DFT results

Within r2SCAN+rVV10, a surface N atom (bonded to 2 H and Si, and to Ir of the adsorbate; 0.3 Å above the adsorbate-free surface's top heavy atom) beside the adsorbed product of the step N-H* + Ir(acac)3 → N-Ir(acac)2* + Hacac on β-Si₃N₄(0001) surface with 6.0 NH₂ and 6.0 NH groups per nm² (adsorbate coverage of 0.67 per nm²) (remark: the product may have lower forms) is found to have a bonded N–H distance of 1.02 Å, a bonded N–Si distance of 1.81 Å and a d(N–Ir_ads) of 2.19 Å.